Calculated properties

PET-OMat-S (machine-learned potential) run on HfTaRh2 [P-1] (remark: doubtful: the cell and its end members may not have kept one structure) finished: ΔE_mix vs. P21/m TaRh and P21/m HfRh = 21.35 meV per atom
DFT-r2SCAN run on monoclinic Ga3AlAsSb3 [No. 8], in the Ga3AlPSb3 lattice finished: calculated min. direct gap = 0.558 eV